DFT results

With RPBE on r²SCAN geometries, we obtain for a recoiling C atom in SiC in P6_3mc (4H polytype, single trajectory of a 97.2 eV PKA on one of the inequivalent sites, coordinated by 4 Si, 192-atom supercell at 0 K, recoil direction about 3° from [0001] and 68° from the direction to a bonded neighbor, impact parameter 0.2 Å with the Si atom 3.1 Å ahead) (remark: not checked against measurements) a trajectory's peak potential energy above that of the defect-free crystal of 70.93 eV.
Calculations on a recoiling As atom in AlAs in F-43m (single 17.2 eV recoil along [0.17 -1 0.01] in a 144-atom cell at 0 K, 4-fold Al coordination, launched 48° from the vector to a bonded neighbour, initial line of flight passing 1.6 Å from the Al atom 4.4 Å ahead) with r²SCAN (remark: not checked against measurements) yield a trajectory's peak potential energy above that of the defect-free crystal of 13.27 eV.
With r²SCAN molecular dynamics, we obtain for a recoiling O atom in InGaZnO4 (layered, Ga/Zn-ordered structure, axes b < a < c, bonded to 2 Ga and 2 Zn, 182-atom cell at 0 K, kicked along [0.39 -1 -0.17], 62° from pointing at a bonded neighbour, on a line that passes 0.5 Å from the O atom 4.2 Å ahead, one trajectory after a recoil of 14.3 eV) (remark: may be off, as a trajectory didn't conserve energy well; may depend on the k-points and the cell's size) an excess potential energy over the defect-free crystal at t = 312.65 fs of 9.23 eV.
Calculations on a recoiling Sb atom in Sb2Te3 (tetradymite structure, bonded to 6 Te, 140-atom cell at 0 K, at r2SCAN+rVV10's lattice, kicked along [-0.07 1 -0.93 -0.04], 44° from pointing at a bonded neighbour, on a line that passes 2.0 Å from the Sb atom 3.8 Å ahead, one trajectory after a recoil of 9.95 eV) with r²SCAN molecular dynamics yield an excess potential energy over the defect-free crystal at t = 863.26 fs of 5.57 eV.